Computed values

Cd₅S₂Se₂Te (C2/m, #12) was studied in PET-OMAD-S (machine-learned potential) (remark: without LO-TO splitting), where its ω_max(Γ) equals 232 cm⁻¹. Within PBEsol+U, Fe₂Li₂O₅Se₂Sr₃ (I4/mmm, #139) is found to have a maximum local spin moment of 4.276 μ_B.